| compound | space group | theory | result | measured |
|---|---|---|---|---|
| B2O3 | C2/m | r²SCAN+rVV10 shifted to the HSE06 gap | n (λ = 589 nm, E at 30° to c) 1.53; refractive index n at 25° from [100] (λ = 589 nm) 1.63; refractive index n$_b$ at 589 nm 1.68 | B2O3 (phase not stated): refractive index = 1.648 (at 589 nm, in the basal plane) |
| C$_{11}$H$_{11}$Br$_2$N$_2$Sb | P2$_1$/m | r²SCAN+rVV10 | principal component of the electric field gradient at the nitrogen site -5.44 ×10²¹ V/m²; EFG asymmetry (N) 0.06; magnitude of the N quadrupole coupling constant 2.69 MHz; highest NQR transition frequency for N 2.05 MHz; principal component of the electric field gradient at the antimony site -69.1 ×10²¹ V/m²; EFG asymmetry (Sb) 0.03 | - |
| Ti$_4$Fe$_3$Pd | P4/mmm | r²SCAN | Ti 3d electron count per atom (filled states) 2.9; centroid of the occupied Ti 3d PDOS (E$_F$ = 0) -2.08 eV; Fe 3d electron count per atom (filled states) 6.9; centroid of the occupied Fe 3d PDOS (E$_F$ = 0) -2.06 eV; Pd 4d electron count per atom (filled states) 9.1; centroid of the occupied Pd 4d PDOS (E$_F$ = 0) -4.43 eV | - |
| Pd2PtSi | Fmmm | r²SCAN | Pd 4d partial density of states at the Fermi level per eV per Pd atom 0.15; Pt 5d partial density of states at the Fermi level per eV per Pt atom 0.17; Si 3p partial density of states at the Fermi level per eV per Si atom 0.13 | - |
| LaYCu$_2$ | Amm2 | r²SCAN | E$_f$ -0.17 eV per atom | - |
| Rb$_3$GeF$_7$ | R$\bar{3}$m | r²SCAN | convex hull distance ΔE$_{hull}$ 26 meV per atom; cohesive energy (E$_{coh}$) 4.07 eV per atom; density ρ 3.80 g/cm³ | - |
| Rb$_3$BaNi$_2$F$_9$ | P$\bar{3}$m1 | r²SCAN+U | F 2p electron count per atom (filled states) 5.8; normalized first moment of the occupied F 2p projected density of states about the VBM -2.12 eV | - |
| CsK2AcCl6 | P21/c | r²SCAN+rVV10 | calculated E$_{gap}$ 5.60 eV | - |
| Ru2HfSi | Cmcm | r²SCAN | volume-specific absorption cross-section σ$_{abs}$/V of a small sphere in H₂O (400–700 nm) 9.5 μm²/μm³; volume-specific absorption cross-section σ$_{abs}$/V of a small sphere in H₂O (700–1350 nm) 3.6 μm²/μm³ | - |
| LaSc$_2$Zr | P4/mmm | r²SCAN | shortest Sc–Zr bond length 3.18 Å; smallest lanthanum–lanthanum separation d$_{min}$ 3.33 Å | - |
| La$_2$FeGe$_2$ | C2/m | r²SCAN | elastic stiffness C44 46.3 GPa; elastic stiffness C55 30.6 GPa; elastic stiffness C66 45.5 GPa; elastic stiffness C15 -8.1 GPa; elastic stiffness C25 3.6 GPa; elastic stiffness C35 6.5 GPa | - |
| VFeRuGe | F$\bar{4}$3m | r²SCAN | V/N 12.9 A^3/atom | - |
| TiW | Pmma | r²SCAN | Ti 3d partial density of states at the Fermi level per eV per Ti atom 1.12; W 5d partial density of states at the Fermi level per eV per W atom 0.72 | - |
| Ca$_3$Ga$_9$Al$_2$ | Immm | r²SCAN | DOS at E$_F$ 0.32 per eV per atom | - |
| Na2NpF8 | I4/mmm | r²SCAN | electron DOS mass m$_{de}$ 25 m_e; N$_C$ (300 K) 3.2e+21 per cm³; separation between the lowest conduction band and the next one of the same spin 0.00 eV; spin splitting between the conduction band edges 0.74 eV; effective mass (holes) 28 m_e; density-of-states mass m$_d$* for holes 14 m_e | - |
| rock salt YbO | - | r²SCAN | elastic stiffness C11 295 GPa; elastic stiffness C12 50.8 GPa; elastic stiffness C44 81.1 GPa | - |